Q: What does MACE-MPA-0 (machine-learned potential) give for BaCaSn2O6 in Fm-3m (remark: doubtful: the cell and its end members may not have kept one structure)?
A: The enthalpy of mixing ΔH_mix from the Pm-3m end members BaSnO3 and CaSnO3 is 10.81 meV/atom.